Calculated properties

formula, space group, case, theory, "Q_Bader(Na), lowest-energy state [e]", "m_Na, lowest-energy state [μB]", defect relaxation volume in the ground state [Å^3], closest Na-W contact in the lowest-energy structure [Å], closest Na-N contact in the lowest-energy structure [Å]
W2N, I41/amd, Na migration by the interstitial mechanism, r2SCAN meta-GGA, 0.71, 0, 19.0, 2.20, 2.20